First-principles data

| Crystal | Symmetry | Method | Result | experiment |
|---|---|---|---|---|
| K3SrTlSn3 | P-1 | r2SCAN | net magnetic moment 0.0 μB per atom | - |
| VOs3 | Pm-3m | PBE | shear modulus 179 GPa; Young's modulus 456 GPa | - |
| Hf3Ni3Bi4 | I-43d | HSE06 | calculated band gap 0.8 eV | - |
| TeO2 (tellurium dioxide) | Pnma | r²SCAN+D4 | calculated band gap 3.4 eV | TeO2 (amorphous): optical gap 3.79 eV (UV optical absorption) |